First-principles data

| Formula | System | Method | Remark | Result |
|---|---|---|---|---|
| single oxygen vacancy near the interface between (100)-oriented orthorhombic Hf0.5Zr0.5O2 and the amorphous SiO2 beneath it | 0.7 Å into the orthorhombic Hf0.5Zr0.5O2 from interface 1, total charge 0, reaction: the O vacancy + H2 → 2 H on its cations | DFT-r2SCAN | one path at one site in one model; the start was held apart, and is no minimum; the H2 is bound to the site; not checked against measurements | energy change from the isolated neutral site and gaseous H2 to the initial state 0.63 eV |
| an O vacancy near the interface of amorphous HfO2 on amorphous In3GaZn2O8 | 1.2 Å into the amorphous In3GaZn2O8 from interface 1, total charge 0, reaction: the O vacancy + H2 → 2 H on its cations | DFT-r2SCAN | one path at one site in one model; not checked against measurements | energy change from the isolated neutral site and gaseous H2 to the initial state 0.31 eV; ETS relative to neutral site + H2(g) 1.48 eV; EFS relative to neutral site + H2(g) -0.08 eV |
| missing O atom near the interface of a HfO2 film on Si(001) | 0.3 Å into the amorphous HfO2 from interface 1, the upper (001) face of Si against HfO2, total charge 0, reaction: among the atoms of the O vacancy + H2, a step that breaks Si-H, Si-H and O-Hf and forms Si-H and Si-H | r²SCAN+rVV10 | one path at one site in one model; not checked against measurements | energy change from the isolated neutral site and gaseous H2 to the initial state -0.16 eV; EFS relative to neutral site + H2(g) 0.15 eV |
| V_O defect in the interface region of a-Al2O3 on a-InGaZnO4 | 1.6 Å into the amorphous InGaZnO4 from interface 2, total charge 0, reaction: the O vacancy + H2 → 2 H on its cations | DFT-r2SCAN | one path at one site in one model; not checked against measurements | energy change from the isolated neutral site and gaseous H2 to the initial state 0.64 eV; ETS relative to neutral site + H2(g) 1.83 eV; EFS relative to neutral site + H2(g) 0.89 eV |
| missing O atom near the interface of a GeO2 film on Ge(001) | 0.6 Å into the amorphous GeO2 from interface 1, total charge 0, reaction: Ge-Ge + H2 → Ge-H + H-Ge | RPBE | one path at one site in one model; the bonds that change differ from those named; may include a change elsewhere in the stack; not checked against measurements | energy change from the isolated neutral site and gaseous H2 to the initial state 0.48 eV; ETS relative to neutral site + H2(g) 1.26 eV; EFS relative to neutral site + H2(g) 0.01 eV |
| regular Al-O bond near the a-Al2O3/a-InGa3Zn2O8 interface | 0.8 Å into the amorphous Al2O3 from interface 2, total charge 0, reaction: Al-O + H2 → Al-H + H-O | HISS | one path at one site in one model; not checked against measurements | energy change from the isolated neutral site and gaseous H2 to the initial state 0.95 eV; ETS relative to neutral site + H2(g) 1.36 eV; EFS relative to neutral site + H2(g) 1.14 eV |
| V_O defect in the interface region of a-ZrO2 on a-SiO2 | 0.3 Å into the amorphous ZrO2 from interface 1, total charge 0, reaction: the O vacancy + H2 → 2 H on its cations | DFT-r2SCAN | one path at one site in one model; the H2 is bound to the site; may include a change elsewhere in the stack; the reactants have a lower arrangement; not checked against measurements | energy change from the isolated neutral site and gaseous H2 to the initial state 0.46 eV |
| regular Si-O bond near the a-SiO2/a-InGaZnO4 interface | 0.4 Å into the amorphous InGaZnO4 from interface 1, total charge 0, reaction: Si-O + H2 → Si-H + H-O | HISS | one path at one site in one model; not checked against measurements | energy change from the isolated neutral site and gaseous H2 to the initial state 0.97 eV; ETS relative to neutral site + H2(g) 2.86 eV; EFS relative to neutral site + H2(g) 0.93 eV |
| near-interface V_O for SiO2 on the polar c-plane faces of 4H-SiC | 0.4 Å into the amorphous SiO2 from interface 2, the C face, (000-1), of 4H-SiC against SiO2, total charge 0, reaction: Si-C + H2 → Si-H + H-C | DFT-r2SCAN | one path at one site in one model; not checked against measurements | energy change from the isolated neutral site and gaseous H2 to the initial state 0.69 eV; ETS relative to neutral site + H2(g) 1.47 eV; EFS relative to neutral site + H2(g) -1.23 eV |
| a regular Si-O bond near the interface of HfO2/SiO2 on Si(001) | 1.7 Å into the amorphous SiO2 from interface 1, the upper (001) face of Si against SiO2, total charge 0, reaction: among the atoms of Si-O + H2, a step that breaks Hf-H and H-H and forms O-H and Si-H | DFT-HSE06 | one path at one site in one model; not checked against measurements | energy change from the isolated neutral site and gaseous H2 to the initial state -0.20 eV; EFS relative to neutral site + H2(g) 1.74 eV |
| V_O near the a-Al2O3/bixbyite-In2O3(001) interface | 0.0 Å into the amorphous Al2O3 from interface 2, total charge 0, reaction: the O vacancy + H2 → 2 H on its cations | HISS | one path at one site in one model; not checked against measurements | energy change from the isolated neutral site and gaseous H2 to the initial state 0.95 eV; ETS relative to neutral site + H2(g) 1.36 eV; EFS relative to neutral site + H2(g) 0.53 eV |
| S vacancy near the interface of amorphous HfO2 on monolayer MoS2 | 1.5 Å into the monolayer MoS2 from interface 1, total charge 0, reaction: the S vacancy + H2 → 2 H on its cations | RPBE | one path at one site in one model; not checked against measurements | energy change from the isolated neutral site and gaseous H2 to the initial state 0.60 eV; ETS relative to neutral site + H2(g) 0.99 eV; EFS relative to neutral site + H2(g) 0.20 eV |